Simulation summary

| compound | space group | method | mean electronic dielectric constant ε∞ | mean long-wavelength refractive index | ne − no |
|---|---|---|---|---|---|
| BaAlGaO4 | P63 | GGA-PBEsol | 3.248 | 1.802 | -0.006 |